Computed values

We ran DFT-LDA on the (110) surface of BeGeSb2 (I-42d) (10.3 Å film) (remark: doubtful: it includes the strain energy of another functional's geometry) and found that its surface energy γ is 0.87 J m-2.
We ran DFT (r2SCAN) on a (001) thin film of V4Pd5 (approx. thickness 7 Å, Pt instead of the outermost Pd) (remark: doubtful: the cell isn't fully relaxed) and found that its magnetic moment per atom is 0.64 Bohr magnetons per atom.
We ran r2SCAN+D3(BJ)-ATM on the Sr2ZnPAs (110) surface (Cmc21, #36) (8.2 Å thick layer) and found that its surface energy γ is 1.02 J m-2.
We ran hybrid DFT (HSE06) on the KPbP (11-20) surface (P63mc, #186) (8.3 Å thick layer) and found that its surface energy γ is 0.44 J m-2.
When a neutral niobium-on-calcium antisite defect (NbCa) (site 1 of 2) in Ca4HfNb3N8 (R-3m, #166) (pure-element reservoirs, 32-atom supercell) is calculated with SevenNet-0 (machine-learned potential), the formation energy is 0.60 eV.
We ran OFR2 on ThRuSi3 (I4mm) and found that its DOS near E_F (about ±0.2 eV) is 0.363 states/eV per atom.
We ran HSE06+D3 on BaSbSe2F (P21/c) and found that its computed direct band gap is 2.029 eV.
When a substitutional silicon impurity at the aluminum site (SiAl) in β-Mn-type Mo3Al2C (1 in every 8 substituted) is calculated with MS1, the DOS near E_F (about ±0.4 eV) is 0.592 states/eV per atom.
When CdZn5Se4Te2 (P31m) is calculated with SevenNet-l3i5 (machine-learned potential), the incompressibility is 50 GPa.
When YTa2N4 (Cmcm, #63) is calculated with DFT (PBEsol), the DOS near E_F (about ±0.4 eV) is 0.165 states/eV per atom.
When the neutral silver vacancy (VAg) (next to 5 Ag, 5 Al and 2 Y) in YAg7Al5 (C2, #5) (pure-element reservoirs, 26-atom supercell) is calculated with DFT-LDA (remark: doubtful: it includes the strain energy of another functional's geometry), the formation energy is 1.34 eV.
When a substitutional lutetium impurity at the magnesium site (LuMg) (site 2 of 2) in MgBiO3 (R3, #146) (1 in every 8 substituted) is calculated with DFT (r2SCAN), the a is 5.590 Å, the lattice constant c is 14.39 Å, the average bond length at the dopant site (6 nearest neighbors) is 2.193 Å and the relative change in volume per atom is 3.012 %.
We ran r2SCAN+D3(BJ)+SOC on HgBi2 (P-3m1, #164) (remark: doubtful) and found that its avg. Fermi velocity v_F is 5.451 10⁵ m/s.
When Mg4LaIr2 (P42/mnm, #136) is calculated with DFT (PBEsol), the cell volume per atom is 20.1 A^3/atom.
We ran DFT (PBEsol) on Nb2MoRu (P4/mmm, #123) and found that its DOS near E_F (about ±0.4 eV) is 0.557 states/eV per atom.
We ran DFT (r2SCAN) on a neutral Sn vacancy (site 1 of 4) in Sn2Si3 (Cm) (30-atom cell) (remark: doubtful: a label or description may not fit the structure that was computed) and found that its average displacement of first-nearest-neighbor atoms away from the defect site is -0.784 Å.
We ran DFT (PBEsol) on a neutral ruthenium-on-copper antisite defect (RuCu) in Ru2PtCuAl2 (Cmmm, #65) (pure-element reservoirs, 24-atom supercell) and found that its formation energy is 0.54 eV.
When the (10-10) surface of Fe2Co (P-3m1) (10.3 Å film) is calculated with hybrid DFT (HSE06), the DOS near E_F (about ±0.2 eV) is 0.247 states/eV per atom, the spin polarisation of the electronic states near the Fermi level is -6.88 % and the maximum spin magnetic moment on a single atom is 3.264 μB.
We ran hybrid DFT (HSE06) on Sr6Te4SSe (C2/m, #12) and found that its cell volume per atom is 34.7 A^3/atom.
We ran DFT (PBEsol) on the neutral rhodium vacancy (VRh) in AgRhF4 (P21/c, #14) (24 atoms/cell) (remark: doubtful: the moment doesn't fit the electron count, so bands are partly filled on this k-mesh) and found that its total magnetization of the cell is 0.890 μB and its maximum spin magnetic moment on a single atom is 0.349 μB.
When the (110) surface of Mg2ScPd (F-43m) (7.1 Å film) is calculated with DFT (PBEsol), the computed band gap E_g is 0.00 eV.
We ran mBJ on the neutral strontium vacancy (VSr) in Sr2HFCl2 (P-4m2, #115) (24 atoms/cell) (remark: doubtful: differences from other cells or methods may come from unequal k-meshes, smearings or other settings) and found that its maximum spin magnetic moment on a single atom is 0.458 μB.
We ran SCAN+rVV10 on a neutral iridium-on-copper antisite defect (IrCu) in Ti2MnIr2CuGa2 (P-4m2, #115) (pure-element reservoirs, 32-atom supercell) (remark: doubtful: it includes the strain energy of another functional's geometry) and found that its formation energy is -0.81 eV.
We ran SevenNet-0 (machine-learned potential) on Ti2NbCo8Al (Fmmm, #69) and found that its Hill-averaged shear modulus G_H is 51.85 GPa, its isotropic Young's modulus in the Voigt–Reuss–Hill (VRH) scheme is 141.7 GPa, its highest Γ-point phonon frequency of the simulation cell is 326.5 cm^-1, its formation energy referenced to the Pmmm phases of Ti3Co8Al and Nb3Co8Al is 6.435 meV atom⁻¹, its VRH Poisson's ratio is 0.366 and its polycrystalline longitudinal sound velocity is 5.595 km/s.